Nb2TeO8 [C2/m, #12] / r2SCAN meta-GGA / static dielectric constant ε_0 13
Nb2CrO6 [C2/c, #15], T/K = 300 / r2SCAN+U / 50% thermal conductivity accumulation frequency at 100 nm grain size 82 cm^-1 / 90% thermal conductivity accumulation frequency at 100 nm grain size 290 cm^-1
Cu2ZnTiS4 [I-42m] / r2SCAN meta-GGA (remark: signs depend on the cell's orientation) / Pockels coefficient r41 3.76 pm/V / Pockels coefficient r63 3.41 pm/V
FeNiZnF6 [P42nm, #102], T/K = 300 / r2SCAN+U / κ_lat 7.4 W m-1 K-1 / κ_lat without phonon-isotope scattering 7.5 W m-1 K-1 / lattice thermal conductivity at a crystallite size of 100 nm 5.6 W m-1 K-1 / phonon thermal diffusivity D_ph 2.4 mm²/s / heat capacity at constant volume (C_v) 3.05 MJ/(m³ K) / heat-capacity-weighted mean anharmonic linewidth relative to frequency (%) 2.4